First-principles data

formula & space group & system & functional & density of states within about 0.4 eV of the Fermi level [states/eV per atom] \\
\hline
Al4InAg3La2 & P-4m2 & silver-site gold (Au_Ag) (5-fold site), on 1 of 12 sublattice sites & r2SCAN & 0.424 \\